| compound | case | functional | remark | near-Fermi-level density of states (DOS, window half-width ≈ 0.2 eV) [states/eV per atom] |
|---|---|---|---|---|
| Bi1 Na1 | thin (110)-oriented layer, ~14 Å thick ({100} of the parent cubic lattice), outermost Na replaced by Cd | r²SCAN | doubtful | 0.428 |